Relaxed structures from a DFT study of SnCl4 adsorbed on bare monoclinic ZrO2(-111)

They can include metastable forms and reference structures, such as a clean host or a free molecule. Learned potentials proposed many of the starting structures, and made any amorphous part.

A slab (Cl4O72SnZr36), relaxed in r2SCAN+rVV10 with the first 36 atoms held:
113
Lattice="11.9703 0 0 -4.9808 11.1149 0 0 0 30" pbc="T T F"
O 8.003 3.232 5
O 2.352 6.937 5
O -3.298 10.642 5
O 10.682 0.442 5.446
O 5.032 4.147 5.446
O -0.619 7.852 5.446
O 4.436 0.532 5.537
O -1.214 4.237 5.537
O 5.106 7.942 5.537
O 8.232 0.659 5.926
Zr 9.528 2.347 5.899
O 2.582 4.364 5.926
Zr 3.877 6.052 5.899
O -3.069 8.069 5.926
Zr -1.773 9.757 5.899
O 1.8 2.027 6.142
O 8.12 5.732 6.142
O 2.47 9.437 6.142
Zr 3.832 2.599 6.155
Zr -1.819 6.304 6.155
Zr 4.501 10.009 6.155
Zr 6.307 0.128 6.431
Zr 0.589 0.353 6.428
Zr 0.657 3.833 6.431
Zr 6.909 4.058 6.428
Zr 6.976 7.538 6.431
Zr 1.258 7.763 6.428
O 5.876 2.143 6.948
O 0.226 5.848 6.948
O 6.546 9.553 6.948
O -0.562 2.257 7.149
O 5.758 5.962 7.149
O 0.108 9.667 7.149
O 8.593 3.098 7.498
O 2.943 6.803 7.498
O -2.708 10.508 7.498
O 3.779 2.954 8.134
O -1.879 6.661 8.14
O 4.445 10.378 8.133
O 6.695 0.217 8.513
O 1.042 3.918 8.513
O 7.367 7.627 8.513
O 0.241 0.308 8.744
O 6.565 4.009 8.734
O 0.909 7.716 8.737
Zr 5.544 2.064 9.047
Zr -0.112 5.782 9.046
Zr 6.214 9.482 9.062
O 4.25 0.471 9.203
O -1.399 4.175 9.205
O 4.919 7.879 9.179
Zr -0.287 2.302 9.319
Zr 6.047 6.003 9.283
Zr 0.395 9.708 9.295
Zr 8.618 3.615 9.511
Zr 2.969 7.318 9.515
Zr -2.686 10.984 9.5
O 9.746 1.728 9.626
O 4.093 5.428 9.594
O -1.557 9.13 9.593
Zr 2.809 3.853 9.735
Zr 8.458 0.116 9.759
Zr -2.861 7.549 9.774
O 1.798 1.879 10.056
O 8.1 5.6 10.071
O 2.444 9.301 10.07
O 7.308 1.988 10.3
O 1.644 5.683 10.29
O -3.998 9.395 10.308
O 4.574 2.948 10.654
O -1.089 6.648 10.669
O 5.19 10.307 10.652
O 6.064 6.528 11.297
O 0.422 10.229 11.317
O -0.208 2.846 11.355
O 3.256 7.324 11.638
O 8.946 3.669 11.665
O -2.378 11.059 11.662
O 2.47 3.746 11.831
O 8.108 0.044 11.871
O -3.205 7.492 11.868
Zr 1.545 1.767 12.216
O 0.169 0.215 12.417
Zr 7.698 2.063 12.363
Zr 7.746 5.579 12.367
Zr 2.038 5.748 12.372
Zr 2.108 9.234 12.368
Zr -3.616 9.502 12.457
Zr 4.541 3.321 12.632
O 6.566 3.88 12.604
Zr -1.125 7.024 12.645
O 0.907 7.548 12.646
Zr 5.167 10.708 12.659
O 5.799 1.546 12.922
Zr -1.264 3.612 12.918
O 0.136 5.183 12.947
Zr 5.124 7.269 12.9
O 6.436 8.959 12.881
Zr -0.49 10.954 12.944
O 9.621 1.673 13.157
O -1.639 9.018 13.179
O 3.35 1.78 13.29
O 3.911 5.356 13.256
O -2.337 5.48 13.316
O 3.967 9.113 13.327
O 6.649 6.374 13.797
O 1.033 10.06 13.812
O 0.467 2.525 13.868
Cl -3.265 10.801 14.98
Sn 0.019 1.538 15.488
Cl 5.397 10.915 15.517
Cl 10.312 3.366 15.667
Cl 1.032 1.974 17.508

A slab (Cl4O72SnZr36), relaxed in r2SCAN+rVV10 with the first 36 atoms held:
113
Lattice="11.9703 0 0 -4.9808 11.1149 0 0 0 30" pbc="T T F"
O 8.003 3.232 5
O 2.352 6.937 5
O -3.298 10.642 5
O 10.682 0.442 5.446
O 5.032 4.147 5.446
O -0.619 7.852 5.446
O 4.436 0.532 5.537
O -1.214 4.237 5.537
O 5.106 7.942 5.537
O 8.232 0.659 5.926
Zr 9.528 2.347 5.899
O 2.582 4.364 5.926
Zr 3.877 6.052 5.899
O -3.069 8.069 5.926
Zr -1.773 9.757 5.899
O 1.8 2.027 6.142
O 8.12 5.732 6.142
O 2.47 9.437 6.142
Zr 3.832 2.599 6.155
Zr -1.819 6.304 6.155
Zr 4.501 10.009 6.155
Zr 6.307 0.128 6.431
Zr 0.589 0.353 6.428
Zr 0.657 3.833 6.431
Zr 6.909 4.058 6.428
Zr 6.976 7.538 6.431
Zr 1.258 7.763 6.428
O 5.876 2.143 6.948
O 0.226 5.848 6.948
O 6.546 9.553 6.948
O -0.562 2.257 7.149
O 5.758 5.962 7.149
O 0.108 9.667 7.149
O 8.593 3.098 7.498
O 2.943 6.803 7.498
O -2.708 10.508 7.498
O 3.773 2.949 8.139
O -1.887 6.653 8.134
O 4.445 10.363 8.136
O 6.69 0.214 8.517
O 1.038 3.915 8.509
O 7.37 7.628 8.516
O 0.237 0.295 8.735
O 6.565 4.004 8.74
O 0.911 7.721 8.732
Zr -0.106 5.777 9.042
Zr 5.53 2.071 9.061
Zr 6.22 9.474 9.062
O 4.255 0.465 9.231
O -1.395 4.168 9.236
O 4.925 7.878 9.19
Zr -0.295 2.287 9.27
Zr 6.056 5.999 9.286
Zr 0.393 9.704 9.311
Zr 8.612 3.596 9.518
Zr 2.968 7.311 9.511
Zr -2.679 10.977 9.504
O 9.729 1.709 9.582
O 4.106 5.433 9.594
O -1.565 9.136 9.577
Zr 8.444 0.114 9.753
Zr 2.814 3.866 9.752
Zr -2.864 7.549 9.781
O 1.771 1.883 10.038
O 8.113 5.58 10.079
O 2.451 9.296 10.072
O 7.29 1.974 10.319
O 1.661 5.698 10.274
O -3.985 9.404 10.328
O -1.095 6.685 10.619
O 4.563 2.957 10.671
O 5.193 10.311 10.659
O -0.293 2.696 11.334
O 6.101 6.546 11.29
O 0.423 10.142 11.357
O 2.639 0.008 11.688
O 8.93 3.597 11.669
O 3.242 7.345 11.653
O 2.45 3.75 11.83
O 8.101 0.038 11.869
O -3.211 7.447 11.886
Zr 1.444 1.749 12.163
O 0.165 0.201 12.426
Zr 7.647 2.028 12.397
Zr 7.768 5.557 12.38
Zr 2.048 5.753 12.413
Zr 2.126 9.19 12.357
Zr -3.567 9.499 12.497
O 6.567 3.854 12.629
O 0.056 5.115 12.595
Zr -1.115 6.933 12.599
Zr 5.178 10.708 12.635
Zr 4.556 3.364 12.676
O 0.919 7.5 12.718
O 5.665 1.511 12.885
Zr -1.239 3.544 12.877
Zr 5.163 7.273 12.89
O 6.47 8.977 12.92
O -1.538 8.924 13.017
Zr -0.491 10.822 13.033
O 4.033 5.369 13.105
O 9.555 1.649 13.287
O 4.001 9.136 13.333
O -2.326 5.387 13.369
O 3.093 1.977 13.525
O 6.676 6.366 13.793
O 1.072 10.018 13.844
O 0.489 2.663 13.88
Cl -2.904 10.639 14.786
Sn 2.105 2.857 15.102
Cl 1.705 5.281 15.142
Cl 4.454 3.357 15.617
Cl 1.342 2.139 17.142
